{"compound": "SiO2(101) (α-cristobalite, 4.9 single silanols/nm²)", "system": "band of the O-H stretch of weakly hydrogen-bonded OH bonded to Si (the lower in wavenumber of 2 such; one mode per cell) at the reacting site before the step O-SiMe3* + AlMe2(OiPr) → O-AlMe(OiPr)* + SiMe4 (earlier: SiMe3(NMe2) binds at O-H and loses NMe2 as HNMe2), computational cell 1.6 nm² in area", "method": "r²SCAN+rVV10", "mean bond length ⟨r⟩ of the stretching bonds [Å]": 0.968, "Cartesian spring constant between the bonded atoms along the internuclear axis [eV/Å²]": 47.1, "hydrogen-to-oxygen distance in the hydrogen bond [Å]": 2.30}